* isolated Au atom in bulk Cu subjected to −0.8 GPa at 410 °C: LDA (remark: positive pressure is hydrostatic tension) impurity relaxation volume 6.80 Å³, effective attempt frequency 2.70 THz, solute diffusion activation energy 2.14 eV, log10 impurity diffusivity [cm^2/s] -18.10